Formula & Case & Method & Remark & Result \\
\hline
free-standing (010) slab of polar orthorhombic (Pca21) Hf$_{0.5}$Zr$_{0.5}$O$_{2}$ with 8 cation layers & polar c axis, layer-by-layer Hf/Zr ordering, 2 adsorbed H$_{2}$O per face per 27 Å² surface unit cell & HSE06 on r2SCAN+rVV10 geometries & not checked against measurements; sensitive to the arrangement of H; the k-mesh can miss a band edge & electron affinity E$_{vac}$ − E$_{C}$ (bulk E$_{C}$, avg. of both faces) 2.07 eV \\
ZrO$_{2}$ (polar orthorhombic, No. 29) doped with Sc and Ta on 3.12% and 3.12% of the cation sites respectively & cell relaxed to zero stress, single Zr$_{30}$ScTaO$_{64}$ SQS, all units switched together via the tetragonal structure & r2SCAN+rVV10 & - & transition-state cell volume normalized per cation site 33.87 Å³; calculated energy band gap (at the transition state) 4.36 eV \\
a free-standing (110) film of 10 cation layers cut from zinc blende (F-43m) ZnO & indexed on a 4.5 × 4.5 × 4.5 Å cell, bare & r2SCAN+rVV10 & this method missed its lab check & interlayer relaxation between cation layers 1 and 2 relative to the bulk (numbered from the surface, averaged over both faces) -17.4 %; interlayer relaxation between cation layers 2 and 3 relative to the bulk (numbered from the surface, averaged over both faces) 4.5 %; interlayer relaxation between cation layers 3 and 4 relative to the bulk (numbered from the surface, averaged over both faces) -1.9 %; interlayer relaxation between cation layers 4 and 5 relative to the bulk (numbered from the surface, averaged over both faces) 1.1 %; interlayer relaxation between cation layers 5 and 6 relative to the bulk (numbered from the surface, averaged over both faces) -0.8 % \\
solid Ti(C11H21Si2)(C5H4SiMe3)Cl2 (C11H21Si2 has SMILES C[Si](C)(C)c1cc[c-]([Si](C)(C)C)c1, C5H4SiMe3 has SMILES C[Si](C)(C)c1cc[cH-]c1) & molecular solid crystallizing in P21/c, primitive cell containing 4 formula units & rev-vdW-DF2 & - & mean bond length ⟨d(Ti–Cl)⟩ 2.363 Å; mean bond length ⟨d(Ti–C)⟩ 2.406 Å; shortest intermolecular hydrogen–hydrogen contact distance 2.12 Å; nearest C–H distance between neighboring molecules 2.72 Å; nearest Cl–H distance between neighboring molecules 2.77 Å; nearest Ti–C distance between neighboring molecules 4.37 Å \\
*CNH → *CN + *H on Mo$_{5}$Si$_{3}$(110) (Si-terminated) & - & harmonic transition-state theory on optB88-vdW//rev-vdW-DF2 & the same calculation in rev-vdW-DF2 missed its lab check on barriers & log10(k$_{1}$/s⁻¹), forward step, T = 200 °C 6.5; log10(k$_{1}$/s⁻¹), forward step, T = 300 °C 7.7; log10(k$_{1}$/s⁻¹), forward step, T = 400 °C 8.5; log10 k$_{b}$ (s⁻¹ per site, unit coverages) at 300 °C 2.5 \\
polar orthorhombic ZrO$_{2}$ (space group 29) with a cation-site Te fraction of 3.12% & at zero stress, one Zr$_{31}$TeO$_{64}$ SQS realization, spatially uniform switching, roles of polar and spacer layers exchanged & r2SCAN+rVV10 & not checked against measurements; the band's highest image may be no saddle; another path to the same state is lower & polarization reversal barrier 114.1 meV per formula unit \\
hydrogen transfer to the surface (SiH$_{3}$Cl* → SiH$_{2}$Cl* + H*) on Si-terminated C54-TiSi$_{2}$(111) with an initial Cl adatom density of 10.3 nm⁻² & A = 1.36 nm² & r2SCAN+rVV10//rev-vdW-DF2 & the same calculation in rev-vdW-DF2 missed its lab check on clean surfaces' barriers; the surface itself rearranges; the layer rearranges into a lower form than its reference; an adsorbed state may be short-lived; the layer has a lower arrangement that the search missed; counts from the reactant's rearranged layer; the top may be too high, as its layer is in a higher form than the reactant's; may include a further rebuilding of the surface & reverse activation energy relative to the separately adsorbed products 1.78 eV \\
short-circuited Mo(110)/Hf$_{0.5}$Zr$_{0.5}$O$_{2}$(001)/Mo(110) capacitor with a polar Pca2_1 film & 8-cation-layer ordered-alloy film, bcc-Mo electrodes strained to the film lattice, monodomain, sharp interfaces, P relative to cubic fluorite, topmost cation layer fully substituted with Y, 1/2 O vacancies at the top interface per cation in that layer, P pointing toward the top electrode & r2SCAN+rVV10 & not checked against measurements & mid-film out-of-plane polarization as a fraction of the bulk value 89 % \\